Simulation summary

r2SCAN meta-GGA gives ScInTeO6 in P-31c a hole effective mass in the ab plane of 9.8 m₀ and a m*_h,∥c of 3.0 m₀.
r2SCAN meta-GGA gives monoclinic Mo4W2TaTi2 in C2/m a maximum ρλ over the transport axes of 12.4 ×10⁻¹⁶ Ω m².
r²SCAN+rVV10 gives monoclinic La6As3Te2Se in C2/m a DOS at E_F with SOC of 0.42 per eV per atom.
r2SCAN meta-GGA gives tetragonal PtRhNiCo in I-4m2 an abs(C_Q) for Ni of 3.32 MHz, a highest zero-field quadrupole resonance frequency of the Ni nuclei of 1.66 MHz, a V_zz(Rh) of 2.68 ×10²¹ V/m² and a (V_xx − V_yy)/V_zz at the Rh site of 0.00.
HSE06 hybrid DFT gives SmTbNBr3 in C2/m (remark: 4f levels left out) a calculated E_gap of 2.72 eV.
r²SCAN+U gives LaTiSiO5 in C2/c an energy above the convex hull of 0.0 meV atom⁻¹ and a density of 4.91 g/cm^3.
HSE06 hybrid DFT predicts that triclinic CuAgI2Br6 in P-1 has a calculated E_gap of 0.56 eV.
r2SCAN meta-GGA gives cubic Mn23Th6 in Fm-3m an optical dielectric constant (real part, 633 nm) of -5.2 and an imaginary permittivity ε″ at 633 nm of 24.